DFT results

At the DFT (r2SCAN) level, Pd3AuAl2 (P21/m) shows a reflectance (450 nm) of 48 %, a reflectance (550 nm) of 56 %, a reflectance (633 nm) of 64 % and a reflectance (650 nm) of 66 %.
According to DFT (r2SCAN), monoclinic Y₂C₂F (C2/c, No. 15) has a reflectance (450 nm) of 31 %, a reflectance (550 nm) of 33 %, a reflectance (633 nm) of 30 % and a reflectance (650 nm) of 30 %.